Computed values

strained cells' levels (r2SCAN, without spin-orbit coupling) gives orthorhombic Ba2CeS4 (space group Pbam) a deformation potential constant E1 for electrons of 0.4 eV.
anisotropic Eliashberg theory in r2SCAN predicts that Li6SrCa6 (space group Immm) has a r2SCAN superconducting critical temperature from the anisotropic Eliashberg equations of 0.0 K.
HSE06 hybrid DFT predicts that tetragonal Pb12Bi2Se15 (space group I4/m) (carriers: electrons) has a smallest principal electron effective mass (HSE06) of 0.11 mₑ, a largest principal electron effective mass (HSE06) of 0.38 mₑ, an assured electron density-of-states effective mass (HSE06) of 0.55 mₑ, a Nv*K* (electrons, HSE06) of 7.1, an assured HSE06 conduction-band complexity factor of 7.1 and a min[E_CB2(k) − E_CB1(k)] for k near the CBM (HSE06) of 0.54 eV.
linear response in r2SCAN gives monoclinic Mo5Ge2As2 (space group C2/m) a λep (r2SCAN) of 0.25.
r2SCAN+rVV10 predicts that tetragonal MgBeTe2 (space group I-42d) (temperature: 300) has a phonon thermal conductivity along the c axis at room temperature from r2SCAN Boltzmann transport calculations of 14.14 W m-1 K-1.
HSE06, on the structure from r2SCAN gives cubic GaN (space group Pm-3n) an optical dielectric constant ε∞ calculated with HSE06 of 4.33. Experiment gives GaN (wurtzite, P63mc) an electronic permittivity of 5.47 (300 K).
Boltzmann equation in PBEsol gives MgO (space group Fm-3m) (temperature: 300, grain: 20) an average phonon thermal conductivity at room temperature from Boltzmann transport with the PBEsol functional of 53.67 W m-1 K-1, a smallest eigenvalue of κ_lat (PBEsol, phonon BTE, T = 300 K) of 53.67 W m-1 K-1, a lattice thermal conductivity anisotropy κ_max/κ_min at room temperature (PBEsol, BTE) of 1.00, a PBEsol-BTE average phonon linewidth normalized by frequency at room temperature of 0.77 %, a ratio of off-diagonal to total phonon thermal conductivity at room temperature in a PBEsol BTE calculation of 0.41 % and a directionally averaged κL at room temperature for 20 nm grains from the PBEsol phonon BTE of 19.27 W m-1 K-1. In the lab, MgO (Fm-3m) shows a thermal conductivity of 37 W/(m K) (ceramic, 300 K).
r2SCAN meta-GGA gives tetragonal Co2Ti10N5I3 (space group P-4m2) a ΔHf of -1.21 eV/atom.
r2SCAN meta-GGA gives rhombohedral Ca5MgZn8O2N8 (space group R-3m) a shear modulus μ of 86 GPa and a modulus of elasticity of 212 GPa.
HSE06 hybrid DFT gives orthorhombic HfTaSbTeO10 (space group Imm2) (NM calculation) a calculated bandgap energy of 1.37 eV.
r2SCAN meta-GGA predicts that monoclinic CaCo2O4 (space group P2/m) has a net magnetic moment μ of 0.00 μ_B/atom.
r2SCAN+U+rVV10 predicts that Ni2SiO4 (space group Fd-3m) has a ΔHf of -2.04 eV/atom. In the lab, Ni2SiO4 (Fd-3m) shows a formation enthalpy of -2.03 eV/atom (spinel, 298 K).